[DFT-PBEsol] Cd4HgSe2Te3 [Imm2], -1% biaxial strain in the (100) plane: strain energy Es = 1.535 meV atom⁻¹, average in-plane normal stress (+ tensile, − compressive) = -0.689 GPa
[PW91] MoTiN2 [No. 156]: total magnetic moment per atom = 0.04 μB per atom